Simulation summary

Formula  Theory  Remark  Thermodynamic threshold energy at 0 K [eV]
the gas-phase dissociative ionization e⁻ + ZrMeF3 → ZrF3 + CH3⁺ + 2 e⁻  ωB97M-V//ωB97X-D3(BJ)  not checked against measurements  12.91
dissociative ionization of gaseous InH2Br into InH2 + Br⁺ + 2 e⁻ by electron impact  r2SCAN-D4//ωB97X-D3(BJ)  not checked against measurements  15.49
the gas-phase ion-pair formation e⁻ + Rh(OMe) → Rh⁺ + OCH3⁻ + e⁻  CCSD(T)//ωB97X-D3(BJ)  not checked against measurements; an atom's spin-orbit lowering may be too small  8.45
electron-impact ion-pair formation from gas-phase RhF(OH) yielding RhF⁺ and OH⁻  ωB97M-V//ωB97X-D3(BJ)  not checked against measurements  10.76
capture of a free electron by vapor-phase W(CO)3(N2) with dissociation to W(CO)2(N2)⁻ + CO  ωB97M-V//ωB97X-D3(BJ)  not checked against measurements  0.80
gas-phase dissociative ionization e⁻ + In(allyl)Me → In(allyl)⁺ + CH3 + 2 e⁻  B2GP-PLYP-D3(BJ)//ωB97X-D3(BJ)  not checked against measurements  7.57
gas-phase dissociative ionization e⁻ + GaMe2(OtBu) → GaMe(OtBu)⁺ + CH3 + 2 e⁻  ωB97M-V//ωB97X-D3(BJ)  not checked against measurements  9.42
the gas-phase dissociative ionization e⁻ + RuCpEt(CO)2 → RuEt(CO)2⁺ + Cp + 2 e⁻  ωB97M-V//ωB97X-D3(BJ)  not checked against measurements  10.73
electron-impact ion-pair formation from gas-phase La(NH2)3 yielding La(NH2)2⁺ and NH2⁻  r2SCAN-D4//ωB97X-D3(BJ)  not checked against measurements  8.11
electron-induced heterolytic cleavage SbFBr2 → SbBr2⁺ + F⁻ in the gas phase  B2GP-PLYP-D3(BJ)//ωB97X-D3(BJ)  not checked against measurements  9.19
gas-phase ion-pair formation e⁻ + AlCl2(SMe) → AlCl2⁺ + SMe⁻ + e⁻  ωB97M-V//ωB97X-D3(BJ)  not checked against measurements  9.76
SiBrI2⁻ formation by electron attachment to gas-phase SiBrI3 with loss of a neutral iodine atom  CCSD(T)//ωB97X-D3(BJ)  not checked against measurements  -0.42
the gas-phase dissociative ionization e⁻ + SiF4(NHMe2) → SiF3(NHMe2)⁺ + F + 2 e⁻  r2SCAN-D4//ωB97X-D3(BJ)  not checked against measurements  11.83
electron-induced heterolytic cleavage MoO2Br2 → MoOBr2⁺ + O⁻ in the gas phase  B2GP-PLYP-D3(BJ)//ωB97X-D3(BJ)  not checked against measurements  13.75
gas-phase ion-pair formation e⁻ + TeMe(vinyl) → TeMe⁻ + C2H3⁺ + e⁻  CCSD(T)//ωB97X-D3(BJ)  not checked against measurements  9.58
gas-phase dissociative ionization e⁻ + SiMe2(NH2) → SiMe2⁺ + NH2 + 2 e⁻  PBE0-D3(BJ)//ωB97X-D3(BJ)  not checked against measurements  11.10